Calculated properties

orthorhombic WTi<sub>3</sub>O<sub>8</sub> (Cmmm), neutral Ti monovacancy (VTi) (site 1 of 2), 24-atom cell by PW91 (remark: doubtful) => near-Fermi-level density of states (DOS, window half-width ≈ 0.4 eV) 0.000 states/eV per atom